Calculated properties

compound, case, theory, remark, areal density of contacts from the film's O to the electrode's Pd [per nm²], shortest length of contacts from the film's O to the electrode's Pd [Å], mean length of contacts from the film's O to the electrode's Pd [Å], areal density of contacts from the film's Zr to the electrode's Pd [per nm²], shortest length of contacts from the film's Zr to the electrode's Pd [Å], mean length of contacts from the film's Zr to the electrode's Pd [Å]
a shorted capacitor of polar (Pca21) ZrO2 (111) between Pd(111) electrodes, "6 cation planes thick, fcc Pd strained to fit the film, abrupt single-domain model, polarization counted from cubic fluorite, at the interface that the polarization points toward", r2SCAN+rVV10, not checked against measurements, 6.6, 2.06, 2.11, 30.6, 2.86, 3.32